Simulation summary

initially adsorbate-free 4H-SiC(11-20) bearing 14.9 adsorbed HCl per nm², 1.07 nm² cell; r²SCAN+rVV10 (remark: a rebuilt layer, which a real surface needn't reach; from a provisional projection); mean H-C ICOHP (added H bonded to 1 C): -8.59 eV; mean H-C bond order ICOBI (added H bonded to 1 C): 0.88